Formula	Symmetry	Case	Theory	Remark	Result
tetragonal Al5Rh4Ru	P4/mmm	-	DFT (PBEsol)	-	elastic stiffness c33 376.5 GPa; elastic stiffness c44 119.2 GPa; Poisson's ratio νH in the Hill approximation 0.264; longitudinal wave velocity of the polycrystalline aggregate 6.750 km s⁻¹; speed of sound (shear waves, polycrystal) 3.820 km s⁻¹; ΘD (elastic) 536.2 K
HfTiMn2Cu8Ga4	I4/mmm	-	PET-OMat-S (machine-learned potential)	-	formation enthalpy -0.14 eV atom⁻¹
tetragonal Al2Ni8NbTa	P-4m2	-	r2SCAN meta-GGA	-	cell volume per atom 12.1 A^3/atom
hexagonal NiMoAs	P-62m	P-for-As substitution (3-fold site), on 1 of 9 sublattice sites	HSE06 hybrid DFT	-	ΔE_sub -1.00 eV
tetragonal MoNaKO2F4	P4/nmm	(100) surface plane, 9.0 Å thick film	BLYP	doubtful: it includes the strain energy of another functional's geometry	surface energy 0.25 J/m²
rhombohedral Sn6Cu5Co	R-3	(11-20) surface plane, 7.0 Å thick film	DFT-LDA	-	E_vac − EF 4.48 eV
tetragonal Zr2Si (dizirconium silicide)	I4/mcm	-	DFT-LDA	-	density of states N(E) averaged over approximately EF ± 0.4 eV 0.590 states/eV per atom
tetragonal VTa2Si2	P4/mbm	Cr-for-vanadium substitution, on 1 of 6 sublattice sites	revTPSS	doubtful: it includes the strain energy of another functional's geometry	ΔE_sub 0.70 eV